Simulation summary

Within r2SCAN meta-GGA, an Ag_Ga center in rhombohedral indium gallium zinc oxide (space group No. 160) (ordered model, neutral) is found to have a nearest-neighbor Ag–O distance of 1.98 Å, a radial force constant of the shortest Ag–O pair of 12.9 eV/Å², a distance between Ag and its 2nd closest neighboring O atom of 2.00 Å, an Ag–O stretching force constant for the 2nd nearest O atom of 11.0 eV/Å², a distance from Ag to each of its 3rd to 5th closest O neighbors of 2.13 Å and an Ag–O bond-stretching force constant k (3rd–5th closest O atoms) of 4.5 eV/Å².